Computed values

| formula | space group | method | remark | average altermagnetic spin splitting (HSE06) [eV] |
|---|---|---|---|---|
| monoclinic K1 Mn1 O6 W1 Y1 | P2_1, No. 4 | a test of r2SCAN's magnetic order (no splitting calculated) | not an altermagnet | 0.000 |
| monoclinic La1 O6 Ru1 Sr1 Zn1 | P2_1, No. 4 | HSE | - | 0.022 |
| tetragonal F6 Li2 V1 | P4_2/mnm, No. 136 | a test of r2SCAN+U's magnetic order (no splitting calculated) | not an altermagnet | 0.000 |
| monoclinic Ce4 Mn4 O11 | Pm, No. 6 | a test of r2SCAN+U's magnetic order (no splitting calculated) | not an altermagnet | 0.000 |